| compound | space group | functional | remark | conduction-band effective mass [m_e] |
|---|---|---|---|---|
| Cd2 Pb2 Se5 Sn1 | R-3m | mBEEF | - | 0.19 |
| Al1 Ga2 In3 N6 | P1 | r2SCAN | - | 0.12 |
| MgZrO3 (magnesium zirconate) | Pnma | rSCAN | - | 1.11 |
| Br2 Cl1 H1 K2 Rb2 | P2/m | PBEsol | doubtful | 0.82 |